First-principles data

Q: What does r2SCAN give for orthorhombic Ba₂AgF₆ [Cmce, #64]?
A: The field gradient Vzz (Ag) is -12.2 ×10²¹ V/m², the field gradient's asymmetry (Ag) is 0.07, the field gradient Vzz (Ba) is 4.74 ×10²¹ V/m², the field gradient's asymmetry (Ba) is 0.51, the quadrupole coupling size (Ba) is 27.0 MHz and the highest NQR line (Ba) is 14.1 MHz.